compound  space group  theory  remark  highest Γ-point phonon frequency [1/cm]
Ni5MgP2  Immm, orthorhombic  SevenNet-0 (machine-learned potential)  without LO-TO splitting  384